| Crystal | Case | Theory | Minimum H-bond length, surface O-H···N (H···acceptor distance) [angstrom] | Largest Δd(C-N) on adsorption [angstrom] | Largest Δd(N-H) on adsorption [angstrom] |
|---|---|---|---|---|---|
| imidazole adsorbed on α-cristobalite SiO2(101) with 4.9 single silanols per nm² | adsorbed as the whole molecule, 0.61 per square nanometre | r²SCAN+rVV10 | 1.59 | -0.015 | 0.011 |